First-principles data

At the PBEsol level, Li2BaSiSTeSe2 [Cm] shows a mean nearest-neighbor distance d_NN(Se) of 2.287 Å and a mean nearest-neighbor distance d_NN(Te) of 2.510 Å.
At the HSE06 level, Rb2BaCd2Se4 [C2/m] shows a mean nearest-neighbor distance d_NN(Se) of 2.669 Å.
According to PBEsol, Pb3ZnSTeSe2 [Amm2] has a mean nearest-neighbor distance d_NN(Se) of 2.602 Å.
According to HSE06, Sr2Te5Se [Cmm2] has a mean nearest-neighbor distance d_NN(Se) of 2.587 Å.
According to r2SCAN+rVV10, ordered PbSnSeS0.5Te0.5 [Amm2] has a mean nearest-neighbor distance d_NN(Se) of 2.665 Å.
According to HSE06, LaSe2 [P21/c] has a mean nearest-neighbor distance d_NN(Se) of 2.726 Å.
At the HSE06 level, Sn2SiSe3S [Cm] shows a mean nearest-neighbor distance d_NN(Se) of 2.272 Å.
According to PBEsol, BaGe3TeSe3 [Cm] has a mean nearest-neighbor distance d_NN(Se) of 2.544 Å and a mean nearest-neighbor distance d_NN(Te) of 2.654 Å.
At the r2SCAN level, Cu2GaBSe3S [Pm] shows a mean nearest-neighbor distance d_NN(Se) of 2.116 Å and a mean nearest-neighbor distance d_NN(S) of 1.949 Å.
At the HSE06 level, Ba2CaB2Se5S [P1] shows a mean nearest-neighbor distance d_NN(Se) of 1.946 Å.
At the PBEsol level, Ba2SiSe3S2 [Cm] shows a mean nearest-neighbor distance d_NN(Se) of 2.249 Å and a mean nearest-neighbor distance d_NN(S) of 2.178 Å.